| Crystal | Theory | Specific resistance [fΩ m²] |
|---|---|---|
| a Σ7(123) grain boundary in Cu with O for its roomy atom and its tight atom taken out | LDA (CP2K, on a learned potential's structure, mesh ang: 28, transmission mesh ang: 130) | 0.715 |
| Cu Σ17(410) GB with interstitial C at site 3 | r2SCAN (our DFT code, on a learned potential's structure, mesh ang: 28, transmission mesh ang: 130) | 0.519 |
| Cu Σ13(510) GB (configuration 2) | r2SCAN (CP2K, on a learned potential's structure, mesh ang: 28, transmission mesh ang: 130) | 0.147 |
| a (20-21) grain boundary in Ru with O in hole 1 | r2SCAN (our DFT code, on a learned potential's structure) | 0.787 |